At the DFT (r2SCAN) level, a Ga atom (bonded to 4 O; 3.94 Å from the defect) at interstitial H (charge -1; as H on metal; nearest metals In at 1.8 Å, In at 2.9 Å, Zn at 3.3 Å, In at 3.4 Å and Zn at 3.5 Å) in underdense amorphous InGaZnO4 of density 5.24 g/cm³ (remark: such values missed their lab check; a learned potential made the glass; usually not the lowest form at this charge) shows a quadrupole interaction constant C_Q of the ⁷¹Ga nucleus of 14.5 MHz and an asymmetry parameter η of the electric field gradient tensor of 0.39.
According to hybrid DFT (HSE06), C in an interstitial position in HfSiO4 [No. 141] has a shortest C–O bond length, q = +4 of 1.24 Å, a shortest C–O bond length, q = +2 of 1.29 Å, a shortest C–O bond length, q = 0 of 1.25 Å, a shortest C–O bond length, q = -1 of 1.39 Å and a shortest C–O bond length, q = -2 of 1.51 Å.
At the r²SCAN+rVV10 level, a free-standing (011) slab of polar orthorhombic (Pca21) Hf0.5Zr0.5O2 with 3 cation layers (polar axis along c, alternating Hf and Zr planes, clean surfaces labeled by the as-cut polarization) (remark: not checked against measurements; the film left that phase as it relaxed, and what it became depends on the search) shows a mean M–(μ_2-O) bond distance on the face with negative bound charge of 1.97 Å, an average partial charge (Bader) of O with cation coordination number 2 at the negative polar surface of -1.22 e, a mean M–(μ_3-O) bond distance on the face with negative bound charge of 2.11 Å and an average partial charge (Bader) of O with cation coordination number 3 at the negative polar surface of -1.34 e.
According to rev-vdW-DF2, Zn(C2H5)Cl adsorbed on the Ir (111) facet (remark: this method missed its lab check on binding energies; a bond is so stretched that an adsorbate may be little more than its pieces; some starts fell apart, so it may be short-lived) has a G_ads (harmonic), 10 Pa, 200 °C of -0.42 eV, a G_ads (harmonic), 10 Pa, 300 °C of -0.19 eV and a G_ads (harmonic), 10 Pa, 400 °C of 0.04 eV.
According to DFT (PBEsol), Mn-decorated Σ11 (113)[1-10] STGB of FCC Rh (1.19 solutes per nm² of boundary) (remark: the same calculation in r2SCAN missed its lab check) has a segregation energy at the most favorable segregation site, referenced to the lowest-energy bulk Rh site (negative means segregation is favorable) of -0.05 eV.
According to BEEF-vdW on rev-vdW-DF2 geometries, an ordered monolayer of the amine C18H39N (R-NH2 → RNH2*, R = octadecyl) on Co(0001) (clean surface) (3.81 molecules/nm², 1 per cell) (remark: not checked against measurements; uncertain by about 0.2 μB) has an adsorption-induced change in the spin magnetic moment of the ferromagnetic slab of -0.2 μB per molecule.
According to DFT (PBEsol), a single Mo self-adatom on Mo(110) under 3% biaxial tension (remark: the same calculation in r2SCAN+rVV10 missed its lab check on metal adatoms) has an energy of adsorption from the free atom (negative for stable adsorption) of -6.006 eV.
At the DFT (r2SCAN) level, an O atom (bonded to 3 Ga; 2.80 Å from the defect) at interstitial H (charge +1; as a hydroxyl; nearest metals Ga at 2.5 Å, Ga at 2.7 Å, Ga at 2.8 Å, Ga at 2.8 Å and Ga at 2.8 Å) in Ga2O3 (amorphous) (remark: not checked against measurements; a learned potential made the glass; without the cell's charged background, about 0.2 eV higher per unit of positive charge; with the core hole its sign may differ) shows an O 1s BE shift (initial state only) vs. mean O BE of the defect-free film of 0.46 eV and a defect-induced initial-state shift in the O 1s binding energy of the same atom of 0.25 eV.
At the harmonic transition-state theory on RPBE//rev-vdW-DF2 level, the reaction Al(hfac)Cl2* → AlCl2* + hfac* on Al-terminated θ-CuAl2(001) (hfac: hexafluoroacetylacetonate) (remark: the surface itself rearranges; DFT didn't follow the whole path) shows a log10(k_rev/s⁻¹) at 300 °C, per site at unit coverages of 5.7.
At the DFT (r2SCAN) level, an O vacancy near the interface of amorphous ZrO2 on amorphous SiO2 (1.2 Å into the amorphous ZrO2 from interface 1, total charge +2, reaction: H in the O vacancy + H on a nearby anion → the vacancy + H2) (remark: one path at one site in one model; an end point may not be fully relaxed; only H's modes are counted, with one too many at the saddle; not checked against measurements) shows a ZPE correction to the forward barrier (H) of -0.070 eV, a ZPE correction to the forward barrier (D) of -0.049 eV, a ΔZPE of the reverse barrier with hydrogen of 0.092 eV, a zero-point vibrational energy correction to the reverse activation barrier, deuterium isotope of 0.065 eV, a reaction-energy shift from zero-point motion for ¹H of -0.162 eV and a reaction ZPE change, products minus reactants, with D of -0.114 eV.
At the HSE06-D3(BJ)//r²SCAN+rVV10 level, the reaction O-[C4H12NSi]* + MoOCl4 → O-MoCl4(O[C4H12NSi])* at a full inhibitor layer of bis(dimethylamino)dimethylsilane (bound by SiMe2(NMe2)2 + H* → SiC4H12N* + C2H7N; 1.8 per nm²) on amorphous Al2O3 film surface with an areal OH density of 7.2/nm² (slab cell with a surface area of 1.11 nm²) (remark: not checked against measurements; from a constrained structure, not a true saddle; its electronic state is in doubt; one patch of a glass that a learned potential made; the slab has a lower form) shows a transition-state energy relative to the adsorbed state of 1.65 eV.
At the scalar-relativistic ωB97M-V level, a single gas-phase pair of neutral B and Os atoms (zero of energy at infinitely separated atoms, lowest electronic state obtained) (remark: not checked against measurements; lacks spin-orbit coupling, which matters here) shows an interatomic potential at 1.3 Å of 3.581 eV, an interatomic potential at 1.4 Å of -0.173 eV and an interatomic potential at 1.5 Å of -2.401 eV.
At the rev-vdW-DF2 level, the reaction NiO(dmap)* → NiO* + dmap* on Ni(111) (dmap: 1-dimethylamino-2-propoxide) (remark: this method missed its lab check; the saddle has no imaginary mode on a rigid slab; DFT didn't follow the whole path) shows a barrier height from the adsorbed reactant to the transition state of 1.17 eV.
At the LAK on r²SCAN geometries level, an In atom (with a share of the trapped electrons; neighbours O at 2.08, 2.17, 2.34 and 2.34 Å; nearest metal In at 2.73 Å; 3.35 Å from the defect) at an O vacancy holding one H (charge -1; as H on metal; the missing O was bonded to 1 Ga and 3 Zn; nearest metals Zn at 1.7 Å, Zn at 1.8 Å, Zn at 2.3 Å, Ga at 2.8 Å and In at 3.5 Å) in amorphous oxide with a metal composition of In:Ga:Zn = 1:2:1 (remark: such values missed their lab check, which had only other elements; a learned potential made the glass; metals trap two of the electrons, and in HSE06 such forms are almost never as stable as charge +1) shows a nuclear quadrupole interaction constant C_Q(¹¹⁵In) of -329 MHz and an asymmetry parameter η of the electric field gradient tensor of 0.47.
At the r²SCAN on r²SCAN+rVV10 geometries level, an unsupported 3-cation-layer slab model of the rutile (P42/mnm) GeO2 (001) surface (both faces clean, not allowed to lower its symmetry) (remark: not checked against measurements; keeps its phase only while its symmetry is held) shows a surface energy γ (mean of both faces) of 2.52 J/m^2, a relative energy E_rel (bulk P42/mnm rutile = 0) of 2031.0 meV per cation and an absolute vacuum-level difference between the two surfaces of 0.00 eV.
According to DFT (r2SCAN), cubic SiC (3C, F-43m) doped with 7.6×10²⁰ cm⁻³ Ga (1.56% of the Si sites) (neutral dopants arranged periodically, fixed undoped r2SCAN cell, without spin-orbit interaction) (remark: not checked against measurements; one dopant per cell can't show mixed charge states) has a ratio of free-hole concentration to dopant concentration of 1.
At the r²SCAN+rVV10 level, one HCl molecule in densified glassy SiO2 (at rest in the lowest-energy site of one cell, centered 2.38 Å from the nearest atom of the pristine glass, shortest contact H–O 1.89 Å) (remark: the glass is a bond-switching model; for the intact gas, which may also react with the glass) shows a rigid-host harmonic ω_max of the guest of 2700 cm^-1, a 2nd highest harmonic vibrational wavenumber of the guest in the rigid glass of 500 cm^-1, a 3rd highest guest harmonic frequency in the frozen-host approximation of 380 cm^-1, a harmonic wavenumber ν̃ of the 4th highest guest mode in a rigid glass matrix of 230 cm^-1, a harmonic wavenumber ν̃ of the 5th highest guest mode in a rigid glass matrix of 110 cm^-1 and a harmonic wavenumber ν̃ of the 6th highest guest mode in a rigid glass matrix of 100 cm^-1.
According to PBEsol ΔSCF on r²SCAN+rVV10 geometries, a surface Zr atom (bonded to 6 O, and to N of the adsorbate; 0.8 Å below the adsorbate-free surface's top heavy atom) beside the adsorbed product of the step SiMe3(NMe2) → SiMe3* + NMe2* on clean monoclinic ZrO2(-111) slab (at a coverage of 0.75/nm²) (remark: its lab check passed, but had no case like this; the product may have lower forms; less sure for a transition metal in a compound) has a Zr 3d5/2 core-level shift with respect to the substrate line of 0.14 eV.
At the DFT (r2SCAN) level, a Pt-on-Ga substitution in wurtzite GaN (total spin moment of 2 μB in the +1 charge state and 3 μB in the 0 charge state) (remark: such barriers missed their lab check, and real ones can be far lower) shows a classical barrier to electron trapping by the defect in charge state +1, from configuration-coordinate curves of 0.60 eV, an Eb (Marcus), electron capture, q = +1 of 0.81 eV and a Marcus hole-capture barrier, q = 0 of 0.01 eV.
At the hybrid DFT (HSE06) level, HfO2 (polar orthorhombic Pca2₁) doped with Dy on 18.8% of the cation sublattice and charge-balanced by vacancies on 4.69% of O sites (zero external stress, random alloy modelled by one Hf26Dy6O61 SQS) (remark: not checked against measurements; the polar phase is strongly distorted) shows a BH of 203 GPa and a Hill average of the shear modulus, μH of 90 GPa.
At the scalar-relativistic r²SCAN level, a single gas-phase pair of neutral P and Cu atoms (zero of energy at infinitely separated atoms, lowest electronic state obtained) (remark: not checked against measurements) shows an interatomic potential at 0.5 Å of 838.0 eV, an interatomic potential at 0.6 Å of 485.2 eV, an interatomic potential at 0.7 Å of 274.9 eV, an interatomic potential at 0.8 Å of 155.8 eV, an interatomic potential at 0.9 Å of 91.45 eV and an interatomic potential at 1 Å of 55.68 eV.
At the DFT (LDA) level, P42/nmc tetragonal Hf0.5Zr0.5O2, Ga on 18.8% of cation sites, compensating O vacancies on 4.69% of O sites (zero external stress, random alloy modelled by one Hf13Zr13Ga6O61 SQS) (remark: not checked against measurements; the tetragonal cell is distorted, and is tetragonal only on average) shows a tr(ε∞)/3 of 5.06.
According to RPBE//r²SCAN+rVV10, the etch step (*C)3Si(OH) + HBr(g) → (*C)3SiBr + H2O(g) (HBr replacing OH) on 4H-SiC(0001) with all surface Si atoms passivated by one OH each (0.98 nm² slab model) (remark: not checked against measurements; on the hexagonally stacked one of this polytype's two terraces) has an adsorption energy ΔE_ads of the unreacted species (more negative = more strongly bound) of 0.05 eV, a ΔE_rxn with reactants and products at infinite separation of 0.67 eV, an E(adsorbed products) − E(separated reactants) of 0.59 eV and an energy required to desorb the volatile reaction product of 0.08 eV.
At the HSE06 on r²SCAN geometries level, an O atom (bonded to 1 In, 1 Ga and 2 Zn; to 1 In, 1 Ga and 1 Zn without the defect; 3.39 Å from the defect) at interstitial H (charge -1; as a hydroxyl; nearest metals Ga at 2.3 Å, Zn at 2.5 Å, In at 2.7 Å, In at 2.8 Å and Zn at 2.8 Å) in amorphous oxide with a metal composition of In:Ga:Zn = 2:1:1 (remark: such values missed their lab check; a learned potential made the glass; it may ionize in a larger cell; metals trap two of the electrons, and in HSE06 such forms are almost never as stable as charge +1; includes a lasting rearrangement of the glass) shows a ¹⁷O quadrupole coupling C_Q (eQV_zz/h) of 3.45 MHz.
According to ωB97X-D3(BJ), the transition state of the gas-phase oxidative addition Ru(C2H5)Cp(CO) + CH3CH2I → Ru(C2H5)2CpI(CO) (reaction path with 2S+1 = 1) has a C···I separation in the bond undergoing cleavage of 2.48 Å, a Mayer bond index of the breaking C···I bond of 0.61, a r(Ru–C) for the bond being formed of 2.71 Å, a Mayer's bond order for the nascent ruthenium-carbon bond of 0.30, a r(Ru–I) for the bond being formed of 2.69 Å and a Mayer's bond order for the nascent ruthenium-iodine bond of 0.67.
According to r²SCAN+rVV10, monoclinic Hf0.5Zr0.5O2 (P21/c) missing 1.56% of its O atoms, with the resulting vacancies uncompensated (epitaxially strained to the (001) plane of the polar phase at 0% biaxial strain, in its own lowest-energy orientation, single Hf16Zr16O63 SQS) has an effective coordination number of hafnium of 6.7, an average first-shell bond length of Hf of 2.127 Å, an effective coordination number of zirconium of 6.5, an average first-shell bond length of Zr of 2.136 Å, an effective coordination number of oxygen of 3.4 and an average first-shell bond length of O of 2.131 Å.
According to r²SCAN+rVV10, wurtzite ZnO alloyed with Cd at 50% of the cation sites (zero external stress, random alloy modelled by one Zn24Cd24O48 SQS) (remark: the gap is narrow, which makes responses unsure) has an effective polar phonon frequency for E ⊥ c of 372 cm^-1 and an effective polar phonon frequency parallel to c of 338 cm^-1.
According to PW6B95-D3(BJ)//ωB97X-D3(BJ), the reaction of TiF4 with N2H4 to form Ti(NH2NH)F3 and HF in the gas phase (remark: the same calculation in ωB97M-V missed its lab check on transition metals' reaction enthalpies) has a heat of reaction ΔH at 298 K of 42.1 kJ/mol.
At the DFT (r2SCAN) level, B substituting for Si at the metastable form of the coincidence interface of C54 TiSi2(001) with N-terminated wurtzite AlN(000-1) (substituting on the most open Si site, one solute atom per 0.79 nm², matched at 4:9 surface cells, rotated by 0.1°, AlN strained by 2.5% and 1.9%, with a the shortest axis and c the longest) (remark: not checked against measurements; an idealized interface, with no sites tried inside the AlN; the clean interface may be only metastable; the solute relaxes over 1 Å off that site) shows an energy change on moving the solute from a substitutional site in bulk TiSi2 to the segregation site of -1.08 eV.
According to transition-state theory on optB88-vdW//r²SCAN+rVV10, the reaction N-H* + HfCl4 → N-HfCl3* + HCl at a full inhibitor layer of butyltrihydroxysilane (bound by Si(nBu)(OH)3 + NH2* → SiC4H11O3* + NH3; 3.4 per nm²) on amorphous Si3N4 with 4.3 NH2 and 4.3 NH per nm² (1.16 nm² cell, gas at 10 Pa) (remark: not checked against measurements; an unconfirmed saddle; its edge-sharing tetrahedra may be unusually reactive; one patch of a glass that a learned potential made; the slab has a lower form; with estimated vibrations) has a log10 of the rate constant from the adsorbed state in s⁻¹ at 250 °C of -10.1.
According to rev-vdW-DF2 with HSE06 band edges, K in an interstitial position in B-Ta2O5 (each chemical potential set to the energy per atom of the pure element) (remark: a lower state may be missing; not checked against measurements) has a defect formation energy with EF halfway between the VBM and CBM of 0.03 eV and a q minimizing the formation energy E_f(q) at EF = Eg/2 above the VBM of 1 e.
According to r²SCAN+rVV10, a C atom (bonded to 3 H and Ti; one of 2 alike) of gaseous bis(cyclopentadienyl)dimethyltitanium (TiCp2Me2) (free molecule) has a d_C-H of 1.09 Å and a d_C-Ti of 2.16 Å.